Calculated properties

2H-germanium (biaxially strained by -1% in the (0001) plane) was studied in DFT-HSE06 (remark: doubtful: the step to a band edge, which was taken from another method's bands, may not hold here), where its calculated band gap E_g equals 0.00 eV.
Within PET-OMat-S+D3(BJ) (machine-learned potential), K₂Na₃Ag₃Se₄ (#8) (biaxially strained by -2% in the (001) plane) is found to have a volume of 26.0 Å³/atom.
Within TPSS, tantalum pentoxide (#65) (remark: doubtful: it includes the strain energy of another functional's geometry) is found to have an energy per atom referenced to the Pmmn structure of 0.55 meV atom⁻¹.
GaBN₂ (#156) was studied in DFT-r2SCAN, where its electron effective mass equals 0.49 m_e.